Computed values

r²SCAN predicts that an O atom (bonded to 1 In, 1 Ga and 1 Zn; to 2 In, 1 Ga and 1 Zn without the defect; 1.93 Å from the defect) at an O vacancy holding two H (charge +2; as one H on metal and a hydroxyl; the missing O was bonded to 2 In and 2 Zn; nearest metals Zn at 1.9 Å, In at 2.2 Å, In at 2.2 Å, Zn at 2.6 Å and Zn at 3.5 Å) in a-InGaZnO (In:Ga:Zn = 2:1:1) (remark: not checked against measurements; a learned potential made the glass; without the cell's charged background, about 0.2 eV higher per unit of positive charge; with the core hole its sign may differ) has an initial-state O 1s binding energy relative to the average for oxygen in the defect-free film of 0.50 eV and a defect-induced initial-state shift in the O 1s binding energy of the same atom of 0.11 eV.
B3LYP-D4/C-PCM gives the third transition state in the aqueous cleavage of the Si-O bond of Si(OH)F2-OSiH3 (a cluster model of SiO2) by water (3 further explicit waters, in pure water, associative path; at this point: H transfer) a Si-O bond distance (bond to the leaving group) of 1.821 Å and an absolute value of the imaginary frequency of 499 cm^-1.
CCSD(T)//ωB97X-D3(BJ) gives the gas-phase dissociation Fe(NO)2 → Fe(NO) + NO (remark: not checked against measurements; a ground state's spin is unsure) a bond dissociation energy (BDE) at 0 K of 2.24 eV.
ωB97X-D3(BJ) predicts that gaseous F2⁺ (doublet, cation of: fluorine) has a R_F–F of 1.277 Å.
B2GP-PLYP-D3(BJ)//ωB97X-D3(BJ) predicts that gaseous Ru(O2CH)⁻ (quintet, anion of: (formato)ruthenium) (remark: the triplet is spin-contaminated, so the true gap may differ much) has an electronic energy difference (triplet minus quintet) of 0.38 eV.
rev-vdW-DF2 on r2SCAN+rVV10 geometries predicts that W adatom on freestanding h-BN monolayer with a B vacancy, biaxially stretched by 6% (remark: not checked against measurements; assumes that the spin changes freely; leaving the opening costs more) has a through-sheet diffusion barrier from where the atom lands of 0.15 eV.
r2SCAN+rVV10 gives the reaction Si2H6(g) → SiH3* + SiH3* (dissociative adsorption) at the two atoms of one dimer (bare Ge and bare Ge) on H-precovered Si0.75Ge0.25(001)-(2×1), reaction site excepted, under −1.0% epitaxial strain to match Si (2.36 nm² slab cell) (remark: one random arrangement of the alloy) a distance between Si and Ge at the transition state, the shorter of two bonds the reaction forms of 2.79 Å, a distance between Si and Ge at the transition state, the longer of two bonds the reaction forms of 3.41 Å, a TS bond length of the Si–Si bond that is cleaved of 2.49 Å and a lower bound on the TS imaginary frequency of 111 cm^-1.
HSE06-D3//r2SCAN+rVV10 predicts that C2H6 on the 2×1 reconstructed Si(100) surface terminated by one Cl per dimer atom (undissociated, 0.85 molecules/nm²) (remark: not checked against measurements) has a ΔE_ads (negative means binding) of -0.18 eV.
r2SCAN+rVV10 gives W-site Te in free-standing 2H-WTe2 single layer (remark: such values missed their lab check) a (0/+) CTL above the VBM of 0.03 eV, a (0/+) CTL below the CBM of 1.15 eV, a Fermi-level position of the +1/0 charge-state transition, with the vacuum level as zero of -4.85 eV, a (-/0) CTL above the VBM of 0.78 eV, a (-/0) CTL below the CBM of 0.40 eV and a Fermi-level position of the 0/-1 charge-state transition, with the vacuum level as zero of -4.10 eV.
r2SCAN ΔSCF on r2SCAN+rVV10 geometries gives a Mo atom (in Cl3H2MoN; bonded to N and 3 Cl, and to O of the surface) of the adsorbed product of the step O-MoCl4* + NH3 → O-MoCl3(NH2)* + HCl (earlier: MoCl5 binds at O-H and loses Cl as HCl) on silanol-terminated SiO2 (α-cristobalite, (101) face) with 4.9 single ≡Si–OH sites per nm² (coverage 0.61 × 10¹⁴ cm⁻²) (remark: its lab check passed, but had no case like this; its calibration, in a metal, may not carry over; the product may have lower forms; about the mean of a spin-split line; functionals disagree widely; less sure for a transition metal in a compound) an E_B(Mo 3d5/2) (adsorbate-free surface E_vac = 0, calibrated to one experimental line) of 238.13 eV.
RPBE//rev-vdW-DF2 predicts that C2H4(ads) on β-Mo2N(001) (Mo/N-term.) (remark: the same calculation in rev-vdW-DF2 missed its lab check) has a binding energy to the surface (negative if bound) of -0.49 eV and an energy of formation from CH4(g) and H2(g) of 1.93 eV.
LAK on r2SCAN geometries gives an O atom (bonded to 2 In and 2 Ga; 3.84 Å from the defect) at interstitial H (charge -1; as a hydroxyl; nearest metals Ga at 2.4 Å, Ga at 2.7 Å, In at 2.7 Å, Ga at 2.9 Å and Ga at 3.6 Å) in amorphous In-Ga oxide (In:Ga = 1:5) (remark: such values missed their lab check; a learned potential made the glass; metals trap two of the electrons, and in HSE06 such forms are almost never as stable as charge +1; includes a lasting rearrangement of the glass) a ¹⁷O NMR quadrupolar coupling parameter C_Q of -3.10 MHz.
HSE06 on r2SCAN geometries gives an O atom (bonded to 2 In and 1 Ga at 1.84 to 2.16 Å) in a-InGaZnO (In:Ga:Zn = 3:1:2) (defect-free, melt-quenched sample 4) (remark: such values missed their lab check; a learned potential made the glass) a ¹⁷O NMR quadrupolar coupling parameter C_Q of 6.31 MHz.
PBE0-D3(BJ) on r2SCAN+rVV10 geometries predicts that the reaction Zn-O + H2O → Zn-OH + H-O of one molecule with one Zn-O bond in a-InGaZnO4 (at one 1.99 Å bond picked for a low product, with the attacked Zn bonded to 4 O, and the leaving O to 1 Ga, 1 Zn and 1 In at angles of 100° and 116° to the bond) (remark: the same calculation in r2SCAN+rVV10 missed its lab check on reaction energies; a learned potential made the glass; other bonds change too; the search is unsure in glasses with a metal; the molecule falls apart with no barrier; includes a lasting rearrangement of the glass) has a ΔE_rxn (vs. free molecule + empty glass, negative = favourable) of -0.54 eV.
ωB97M-V/SMD//B3LYP-D4 with no outer waters gives Fe(CH3N5)(OH)2(H2O)3⁺ (aq) (distorted octahedral, sextet, ligand bound by 1 ring N, protonated at ring N; ligand, in any protonation state: 5-aminotetrazolate) an E(HOMO) of -9.591 eV, a LUMO energy (may be a diffuse state) of -0.684 eV, a ΔG_solv (implicit solvent) of -322.0 kJ mol⁻¹ and a μ (center-of-mass origin) of 8.02 D.
r2SCAN+rVV10 gives Mo(C6H6)2 adsorbed on Ru(0001) precovered with 1 ML H in fcc hollows (undissociated, 0.99 molecules/nm²) a surface preparation energy (distortion to the adsorption geometry) of 0.00 eV, an adsorbate preparation energy of 0.01 eV, an adsorbate-surface interaction energy E_int at the adsorbed geometry of -1.12 eV and a nonlocal vdW term of the adsorption energy of -0.57 eV.
r2SCAN + dilute-defect thermodynamics gives titanium trialuminide [I4/mmm] (D0_22 structure, 0.2 at.% excess Ti) (remark: this method missed its lab check on diffusion in compounds; uses lower magnetic states in which it wasn't relaxed) an apparent c-axis diffusion activation energy at 300 °C, Ti antisite–vacancy complex mechanism, formation plus migration of 3.66 eV.
r²SCAN gives the point defect V_Ga in β-gallia [C2/m] (Ga site, CN = 4 (O), d_avg = 1.84 Å, M = 1 μB (q = 0), 2 μB (q = -1), metastable at q = 0) (remark: one charge is never the lowest (negative U); may be a broken-symmetry spin state) a configuration coordinate displacement ΔQ for the 0/-1 transition of 2.29 amu^½ Å and a maximum atomic displacement between charge states 0 and -1 of 0.19 Å.
rev-vdW-DF2 gives the reaction C2H2* → 2 CH* on Al-terminated θ-CuAl2(001) (remark: the surface itself rearranges) a breaking C–C bond length in the transition state of 2.19 Å, a magnitude of the TS imaginary frequency with the slab atoms held fixed of 352 cm^-1, a net Bader charge on the adsorbate in the activated complex of -2.98 e and a ZPE difference between transition state and initial state of -0.08 eV.
r2SCAN ΔSCF on r2SCAN+rVV10 geometries predicts that a C atom (bonded to 3 H and C; one of 4 alike) of intact adsorbed Hf(NEtMe)4 on clean monoclinic ZrO2(-111) slab (coverage 0.75 × 10¹⁴ cm⁻²) (remark: its lab check passed, but had no case like this) has an E_B(C 1s) (adsorbate-free surface E_vac = 0, calibrated to one experimental line) of 289.76 eV.
ωB97M-V//PBE0-D3(BJ) gives the gas-phase reaction NbEt5 → NbEt4 + Et (remark: not checked against measurements) a bond dissociation enthalpy, ΔH_298 of 179.9 kJ mol⁻¹, a reaction free energy at 298 K and 1 bar of 107 kJ mol⁻¹, a reaction free energy at 500 K and 1 bar of 61 kJ mol⁻¹ and a reaction free energy at 700 K and 1 bar of 17 kJ mol⁻¹.
r2SCAN+rVV10//rev-vdW-DF2 gives Cl adatom layer on IrAl(110) terminated by both Al and Ir atoms (simulation cell of 1.02 nm² in the surface plane) (remark: not checked against measurements) an average formation energy per adsorbed species at 8.8 per square nanometre, relative to Cl2 in the gas phase of -1.94 eV and an average formation energy per adsorbed species at 11.7 per square nanometre, relative to Cl2 in the gas phase of -1.60 eV.
r²SCAN gives iridium [Fm-3m] ([100] tensile test at a constant confining pressure of 8 GPa, other stresses relaxed, stress and strain measured from the hydrostatically compressed state) a lowest normal-mode frequency of a small supercell at tensile strain ε = 7.5% (centre-of-mass translations omitted, negative for an unstable mode) of 2.33 THz and a lowest normal-mode frequency of a small supercell at tensile strain ε = 10% (centre-of-mass translations omitted, negative for an unstable mode) of 1.68 THz.
LAK gives GaHf2 [I4/mcm] (crystal structure from r2SCAN) a ballistic conductance per unit area across the (001) plane of 0.764 ×10¹⁵ S/m², a ballistic conductance per unit area across the (100) plane of 0.503 ×10¹⁵ S/m², a ballistic conductance per unit area across the (110) plane of 0.495 ×10¹⁵ S/m², a ballistic conductance per unit area across the (101) plane of 0.714 ×10¹⁵ S/m² and a ballistic conductance per unit area across the (111) plane of 0.681 ×10¹⁵ S/m².
PBE0-D3(BJ) on r2SCAN+rVV10 geometries gives one CH4 molecule in non-crystalline SiOCN with 11 atom % H (represented by Si40O40N18C10H14) (at the bottleneck of a single glass model, ring made of 9 Si, 6 N and 3 O, centered 1.74 Å from the nearest atom of the undeformed glass, closest gas–glass pair H–H at 1.84 Å) (remark: not checked against measurements; the glass is a bond-switching model) an E_a for permeation (highest transition state on the easiest route through the glass vs. the free gas) of 1.13 eV and an E_a for diffusion (highest transition state on the easiest route through the glass vs. the most stable site) of 1.53 eV.
harmonic transition-state theory on r2SCAN+rVV10//rev-vdW-DF2 gives *AlClI → *AlI + *Cl on Al3Ta(110) (Al-terminated) (remark: the same calculation in rev-vdW-DF2 missed its lab check on barriers; the surface itself rearranges) a log10 of the site-normalized backward rate constant in s⁻¹ at unit coverages, 300 °C of 12.7.
PBEsol predicts that aluminum atoms randomly occupying molybdenum lattice sites in molybdenum [Im-3m] (3.0 defects per 100 lattice sites) has a typical spacing from one aluminum atom to the closest other aluminum atom of 5.30 Å, a typical distance d(Al–Mo) to the closest Mo atom of 2.72 Å and a typical spacing from one molybdenum atom to the closest other molybdenum atom of 2.68 Å.
PBE0-D3(BJ) gives gaseous Ru(dmamp)2 (dmamp: 1-dimethylamino-2-methyl-2-propoxo) a permanent electric dipole moment of 0.01 D, a HOMO eigenvalue of -4.51 eV, a theoretical HOMO/LUMO gap, ΔE_H-L of 3.38 eV, a zero-point energy (ZPE) of 1053.9 kJ mol⁻¹, a S°_298 of 610 J/(mol K) and a harmonic wavenumber of the most intense infrared absorption of 3007 cm^-1.
r2SCAN-D4//ωB97X-D3(BJ) predicts that gaseous Rh(MeCp)(CO) (name: carbonyl(methylcyclopentadienyl)rhodium) (remark: not checked against measurements; a ground state's spin is unsure) has a vertical ionization energy of 6.73 eV, an IP_ad of 6.64 eV, a VEA of 1.18 eV and an adiabatic electron affinity (AEA) of 1.55 eV.
r2SCAN-D4//ωB97X-D3(BJ) predicts that gaseous ReCl5 (name: rhenium pentachloride) (remark: the singlet is spin-contaminated, so the true gap is probably about twice this) has a relative electronic energy of the singlet (triplet = 0) of 0.28 eV.
RPBE gives the point defect Hf_i in cobalt disilicide [Fm-3m] (remark: not checked against measurements) a ΔE_f relative to the most stable Hf site (Co-rich limit set by E_f = 0 for a native defect) of 0.14 eV, a ΔE_f relative to the most stable Hf site (Si-rich limit set by E_f = 0 for a native defect) of 0.00 eV and a formation energy relative to the most stable Hf site, at the midpoint of the chemical potential range of 0.00 eV.
HSE06 gives O interstitial in an Mo(110)/amorphous Al2O3/Mo(110) stack (site 3.8 Å from the electrode's outer plane (interface 1, in a-Al2O3), 8.9×10¹³ /cm²) (remark: one site in one model; includes another atom's leaving its site; includes a wider rearrangement of the stack; another form of the defect shifts it differently; only its sign was checked against measurements) an electron Schottky barrier shift (positive if the effective work function rises) of -0.02 eV.